We ran r2SCAN+SOC on Hf₂VCN₂ (P3m1) and found that its DOS within ~0.4 eV of EF is 0.384 states/eV per atom.
When V4Pd4AgAu3 (C2) is calculated with WC, the DOS within ~0.4 eV of EF is 0.817 states/eV per atom.
When ordered Si₀.₅Ge₀.₂₅Sn₀.₂₅ (R3̄m) is calculated with HSEsol, the DOS within ~0.4 eV of EF is 0.022 states/eV per atom.
When Y₃InO (P6₃/mmc) is calculated with AM05, the DOS within ~0.4 eV of EF is 0.845 states/eV per atom.
When a substitutional Si impurity at the Ga site in Nb₅GaSb₂ (C2/c) (sublattice concentration 1/4) is calculated with DFT-PBEsol, the DOS within ~0.4 eV of EF is 0.589 states/eV per atom.
When Rh₄Cu₂B₃ (Amm2) is calculated with BEEF-vdW, the DOS within ~0.4 eV of EF is 0.311 states/eV per atom.
When a neutral N vacancy defect (next to 2 Cr and 4 Ti) in Ti₄CrCN₄ (C2/m) (30-atom host supercell) is calculated with BEEF-vdW (remark: not the ground state), the DOS within ~0.4 eV of EF is 0.429 states/eV per atom, the spin polarisation near the Fermi level is 3.56 %, the total magnetization of the cell is 4.968 μB and the largest atomic spin magnetic moment is 2.157 μB.
We ran BEEF-vdW on MnFe₃Pt₂Al₆ (I4mm) and found that its DOS within ~0.4 eV of EF is 0.644 states/eV per atom, its spin polarisation near the Fermi level is -41.71 % and its largest atomic spin magnetic moment is 1.717 μB.